Computed values

* Ta3ZrW2 in P4/mmm, +2% uniaxial strain along [001]: PBEsol lowest zone-center optical phonon frequency (negative if imaginary) 63.75 1/cm